First-principles data

Calculations on K₂AgAuO₄ in P1̄, #2 with SevenNet-l3i5+D3(BJ) (machine-learned potential) (remark: doubtful: the cell and its end members may not have kept one structure) yield a KAgO₂–KAuO₂ mixing energy (P21/c endmembers as reference) of -15.01 meV per atom.